{"formula": "ScGaAl2N4", "sg": "Pmm2, #25", "xc": "PET-OMAD-S (machine-learned potential)", "ΔEf [eV atom⁻¹]": -1.3}
{"formula": "WRh2Al", "sg": "P4/mmm", "xc": "hybrid DFT (HSE06)", "remark": "doubtful: it includes the strain energy of another functional's geometry", "ΔEf [eV atom⁻¹]": -0.8}
{"formula": "Si3GeO8", "sg": "Pmmm, #47", "xc": "vdW-DF-cx", "ΔEf [eV atom⁻¹]": -2.7}
{"formula": "NiCo2Al3", "sg": "P4/mmm, #123", "xc": "DFT (r2SCAN)", "ΔEf [eV atom⁻¹]": -0.6}
{"formula": "BaSc2AgZn", "sg": "I4mm", "xc": "DFT-PBEsol", "ΔEf [eV atom⁻¹]": 0.0}
{"formula": "Sr6AuN", "sg": "C2/m, #12", "xc": "DFT-PBEsol", "ΔEf [eV atom⁻¹]": -0.4}
{"formula": "Sn6AsP5", "sg": "Cm, #8", "xc": "rev-vdW-DF2", "remark": "doubtful: it includes the strain energy of another functional's geometry", "ΔEf [eV atom⁻¹]": 0.0}
{"formula": "ZrPd2Ga", "sg": "Fm-3m, #225", "xc": "MS-B86bl", "ΔEf [eV atom⁻¹]": -0.8}
{"formula": "CuAu3Ag8", "sg": "C2/m, #12", "xc": "DFT (r2SCAN)", "ΔEf [eV atom⁻¹]": 0.0}
{"formula": "Cu2HOCl", "sg": "P4mm, #99", "xc": "optB88-vdW", "ΔEf [eV atom⁻¹]": -0.6}
{"formula": "Gd6Ga2CO", "sg": "Fm-3m, #225", "xc": "DFT-PBEsol", "ΔEf [eV atom⁻¹]": -1.0}
{"formula": "ScRhCu4", "sg": "F-43m, #216", "xc": "SCAN", "ΔEf [eV atom⁻¹]": -0.3}